| formula | system | functional | remark | ΔBE(O 1s) relative to the O mean in the defect-free film [eV] |
|---|---|---|---|---|
| non-crystalline In–Ga–Zn oxide with [In]:[Ga]:[Zn] = 4:1:1 | O atom (neighbours Ga at 1.83 Å (which has 4 O), In at 2.05 Å (5 O), In at 2.14 Å (5 O); 2.46 Å from the defect) at an O vacancy holding one H (charge +1; as H on metal; the missing O was bonded to 2 In and 1 Ga; nearest metals Ga at 1.7 Å, In at 2.4 Å, In at 2.6 Å, In at 3.3 Å and In at 3.6 Å) | HSE06 ΔSCF on r2SCAN geometries | not checked against measurements; a learned potential made the glass; without the cell's charged background, about 0.2 eV higher per unit of positive charge | 0.61 |